Computed values

intermetallic MgZr₂Ta in Pmmm; r²SCAN; mean Bader charge (Zr) 0.31 e; mean Bader charge (Ta) -1.34 e
C₁₂H₁₃NO₄S in P-1; r²SCAN+rVV10; mean Bader charge (C) 0.20 e; mean Bader charge (H) 0.12 e; mean Bader charge (O) -1.28 e; mean Bader charge (N) -1.32 e; mean Bader charge (S) 2.59 e
intermetallic Ca₃Pd₂Sn₇ in Cmmm; r²SCAN; mean Bader charge (Ca) 1.40 e; mean Bader charge (Pd) -0.99 e; mean Bader charge (Sn) -0.32 e
CsBeAuS2 in Cmme; r²SCAN+rVV10; mean Bader charge (Cs) 0.82 e; mean Bader charge (Be) 1.67 e; mean Bader charge (Au) 0.05 e; mean Bader charge (S) -1.27 e
intermetallic CrIr₂Zn₂ in I4/mmm; r²SCAN; mean Bader charge (Cr) 1.11 e; mean Bader charge (Ir) -0.94 e; mean Bader charge (Zn) 0.38 e
intermetallic Pd₂ZnAl₂ in P4/mbm; r²SCAN; mean Bader charge (Pd) -1.94 e; mean Bader charge (Zn) 0.28 e; mean Bader charge (Al) 1.80 e
barium silver scandium sulfide BaAgScS₃ in Cmcm; r²SCAN; mean Bader charge (Ag) 0.25 e; mean Bader charge (Ba) 1.49 e; mean Bader charge (Sc) 1.88 e; mean Bader charge (S) -1.21 e
Rb₂BeF₄ (rubidium tetrafluoroberyllate) in Pnma; r²SCAN; mean Bader charge (Rb) 0.91 e; mean Bader charge (Be) 1.78 e; mean Bader charge (F) -0.90 e